Compound; Case; Method; Remark; d(Ru–H) [angstrom]; d(Ru–O) [angstrom]; Shortest Ru–Ru bond length [angstrom]; Longest Ru–Ru bond [angstrom]
Ru(0001), with a quarter layer of O in hcp hollows (2×2); "surface Ru atom (bonded to H, O and 9 Ru; 1.1 Å below the adsorbate-free surface's top heavy atom) beside the adsorbed product of the step MeOH → OMe* + H* (MeOH dissociates at a bond to H), coverage 0.99 per nm²"; r2SCAN+rVV10; the product may have lower forms; 1.90; 2.01; 2.59; 2.82